{"compound": "P-4m2 AlInP2(100) [zincblende (110)] on Pa-3 RuSe2(100)", "method": "r²SCAN+rVV10 with HSE06 band edges", "valence-band offset (AlInP2 minus RuSe2) [eV]": 0.18, "conduction-band offset (AlInP2 minus RuSe2) [eV]": 1.14}
{"compound": "Zr5Si3/Ga2AsSb(001) stack", "method": "r²SCAN with HSE06 band edges", "remark": "this method failed a lab check: a barrier's change between two contacts on one III–V crystal; this method failed a lab check: a barrier's change between two nitrides or other such compounds on Si or Ge", "n-type barrier height [eV]": 0.10, "p-type barrier height [eV]": 0.31}
{"compound": "Nb2B3(010) on Pd(110)", "method": "r²SCAN+rVV10", "ideal work of separation (W_sep) [J/m2]": 4.82, "smallest cross-interface atomic separation [angstrom]": 2.22, "CPD [eV]": -0.89}
{"compound": "Si0.125Ge0.84375Sn0.03125/ZnS0.1875Se0.8125 on GaAs(110)", "method": "HSE06 with spin–orbit coupling", "valence-band offset (Si0.125Ge0.84375Sn0.03125 minus ZnS0.1875Se0.8125) [eV]": 1.607, "calculated band gap of Si0.125Ge0.84375Sn0.03125 [eV]": 0.779, "calculated band gap of ZnS0.1875Se0.8125 [eV]": 2.358}
{"compound": "interface of GaAs with Al0.5Ga0.5P0.8125Sb0.1875 on a (001) GaAs substrate", "method": "HSE06 with spin–orbit coupling", "conduction-band offset (Al0.5Ga0.5P0.8125Sb0.1875 minus GaAs) [eV]": 0.045, "valence-band offset (GaAs minus Al0.5Ga0.5P0.8125Sb0.1875) [eV]": 0.278, "calculated band gap of GaAs [eV]": 1.304, "calculated band gap of Al0.5Ga0.5P0.8125Sb0.1875 [eV]": 1.627}
{"compound": "Nb4N5/ZnS(110) stack", "method": "r²SCAN", "interfacial energy γ [J/m2]": 1.52}
{"compound": "Pt2B(0001)/Cu3TaSe4(110)", "method": "r²SCAN+rVV10 with HSE06 band edges", "remark": "this method failed a lab check: a barrier's change between two metals on one substrate", "n-type barrier height [eV]": 1.27, "p-type barrier height [eV]": 1.12}
{"compound": "amorphous Pr0.7Ta0.3O1.8 on GaN", "method": "dielectric-dependent PBE0", "remark": "a learned potential made the glass; 4f levels left out", "calculated Eg of the dielectric [eV]": 5.444}
{"compound": "B-terminated Mo2B(001) (CuAl2 structure)–Sn(100) interface", "method": "r²SCAN+rVV10", "separation work [J/m2]": 1.76, "effective work of adhesion min(W_sep, 2γ_metal) [J/m2]": 1.19, "contact angle [deg]": 0, "interlayer distance at the interface [angstrom]": 1.95}
{"compound": "interface of GaAsSb (Sb content 75%) with In0.9375Ga0.0625P0.3125Sb0.6875 on a (001) GaSb substrate", "method": "HSE06 with spin–orbit coupling", "valence-band offset (GaAs0.25Sb0.75 minus In0.9375Ga0.0625P0.3125Sb0.6875) [eV]": -0.039, "calculated band gap of GaAs0.25Sb0.75 [eV]": 0.325}
{"compound": "interface of ZnCdSe (Zn content 68.75%) with ZnSSe (Se content 87.5%) on a (001) GaAs substrate", "method": "HSE06 with spin–orbit coupling", "conduction-band offset (ZnS0.125Se0.875 minus Zn0.6875Cd0.3125Se) [eV]": 0.361, "valence-band offset (Zn0.6875Cd0.3125Se minus ZnS0.125Se0.875) [eV]": 0.111, "calculated band gap of Zn0.6875Cd0.3125Se [eV]": 1.890, "calculated band gap of ZnS0.125Se0.875 [eV]": 2.362}
{"compound": "PaN(111) on SiC2N4(111)", "method": "r²SCAN+rVV10", "smallest cross-interface atomic separation [angstrom]": 2.36, "potential step due to the interface dipole [eV]": -0.44}